{"formula": "tetragonal NiPtFe6", "sg": "P4/mmm, no. 123", "case": "biaxially strained by -2.25% in the (110) plane", "xc": "PBEsol", "strain normal to the (110) plane [%]": 3.226}
{"formula": "Ba2TiSnO6", "sg": "P4/mmm", "case": "-2.25% biaxial strain in the (110) plane", "xc": "PBEsol", "strain normal to the (110) plane [%]": 1.429}
{"formula": "tetragonal RuMoWO9", "sg": "P4mm, no. 99", "case": "biaxially strained by -1% in the (110) plane", "xc": "PBEsol", "strain normal to the (110) plane [%]": 0.796}
{"formula": "tetragonal TiH2", "case": "biaxially strained by -0.5% in the (110) plane", "xc": "PBEsol", "strain normal to the (110) plane [%]": 0.740}
{"formula": "Al2NP", "sg": "P-4m2", "case": "+0.8% biaxial strain in the (110) plane", "xc": "PBE", "strain normal to the (110) plane [%]": -0.724}
{"formula": "BaMnAu2", "sg": "P4/mmm", "case": "-1% biaxial strain in the (110) plane", "xc": "PBEsol", "strain normal to the (110) plane [%]": 0.846}
{"formula": "tetragonal WZrTe8", "sg": "P422, no. 89", "case": "biaxially strained by +2% in the (110) plane", "xc": "PBEsol", "strain normal to the (110) plane [%]": -0.858}
{"formula": "HgZn2Sn3P6", "sg": "P-4m2", "case": "+1% biaxial strain in the (110) plane", "xc": "PBE", "strain normal to the (110) plane [%]": -1.034}
{"formula": "tetragonal RuTiSr3O7", "sg": "I4mm, no. 107", "case": "biaxially strained by -4.5% in the (110) plane", "xc": "PBEsol", "strain normal to the (110) plane [%]": 3.670}
{"formula": "tetragonal ordered Cd0.5Zn0.5S", "sg": "P-4m2, no. 115", "case": "biaxially strained by -0.5% in the (110) plane", "xc": "PBE", "strain normal to the (110) plane [%]": 0.647}
{"formula": "tetragonal HfO2", "sg": "P4_2/nmc, no. 137", "case": "biaxially strained by -1.5% in the (110) plane", "xc": "PBE", "strain normal to the (110) plane [%]": 0.587}
{"formula": "tetragonal PtRuMn6N2", "sg": "P4/mmm, no. 123", "case": "biaxially strained by -1% in the (110) plane", "xc": "PBE", "remark": "doubtful", "strain normal to the (110) plane [%]": 0.903}
{"formula": "tetragonal TiHfSr3O7", "sg": "I4mm, no. 107", "case": "biaxially strained by -1% in the (110) plane", "xc": "r2SCAN", "strain normal to the (110) plane [%]": 0.692}
{"formula": "α-WO3", "sg": "P4/nmm, no. 129", "case": "biaxially strained by -1.5% in the (110) plane", "xc": "PBE", "strain normal to the (110) plane [%]": 0.233}
{"formula": "tetragonal NiLaBN", "sg": "P4/nmm, no. 129", "case": "biaxially strained by +2.4% in the (110) plane", "xc": "PBEsol", "strain normal to the (110) plane [%]": -1.583}
{"formula": "tetragonal Ti2ZrSr3O9", "sg": "P4/mmm, no. 123", "case": "biaxially strained by +2% in the (110) plane", "xc": "r2SCAN", "strain normal to the (110) plane [%]": -1.272}
{"formula": "tetragonal CrWO4", "sg": "P-42_1m, no. 113", "case": "biaxially strained by -1.5% in the (110) plane", "xc": "PBEsol", "strain normal to the (110) plane [%]": 0.500}
{"formula": "Ni6SbTe2", "sg": "I4mm", "case": "-1% biaxial strain in the (110) plane", "xc": "LDA", "strain normal to the (110) plane [%]": 1.319}
{"formula": "HfZrNbN3", "sg": "I4mm", "case": "+1% biaxial strain in the (110) plane", "xc": "r2SCAN", "strain normal to the (110) plane [%]": -0.380}
{"formula": "tetragonal InAlB2Sb4", "sg": "P-4m2, no. 115", "case": "biaxially strained by +1% in the (110) plane", "xc": "PBE", "strain normal to the (110) plane [%]": -0.996}
{"formula": "T1-Mo5Si3", "case": "biaxially strained by +3% in the (110) plane", "xc": "PBEsol", "strain normal to the (110) plane [%]": -2.006}
{"formula": "HfTa2NbC4", "sg": "I4/mmm", "case": "+1.5% biaxial strain in the (110) plane", "xc": "PBEsol", "strain normal to the (110) plane [%]": -0.807}
{"formula": "Pt2NiCu9", "sg": "P4/mmm", "case": "-1% biaxial strain in the (110) plane", "xc": "LDA", "strain normal to the (110) plane [%]": 1.094}
{"formula": "tetragonal IrLaP", "sg": "I4_1md, no. 109", "case": "biaxially strained by -0.75% in the (110) plane", "xc": "r2SCAN", "strain normal to the (110) plane [%]": 0.816}